Calculated properties

r2SCAN predicts that Ag2NiAlF7 in Imma has a magnetic moment of 0.00 μB per atom. Experiment gives it a saturation moment per atom of 0.00755 μB (spontaneous moment, extrapolated to 0 K, magnetisation).
r2SCAN predicts that Co3Mn2RuO8 in C2/m has a magnetic moment of 0.50 μB per atom.
r2SCAN predicts that Ca2Mg2MnO5 in R-3m has a magnetic moment of 0.00 μB per atom.
PBEsol+U predicts that calcite-type manganese carbonate (AFM, alternating (0001) planes) has a magnetic moment of 0.00 μB per atom.
PBE+U predicts that Bi2Co2Ga2O9 in Pbam has a magnetic moment of 0.00 μB per atom.
PBE gives LiCo3C in Pm-3m (spin-polarized, FM) a magnetic moment of 0.40 μB per atom.
PBE+D3(BJ) predicts that CuGaS2 (copper gallium sulfide) in P-6m2 has a magnetic moment of 0.12 μB per atom.
optB86b-vdW gives Mn3Al in I4/mmm a magnetic moment of 0.35 μB per atom.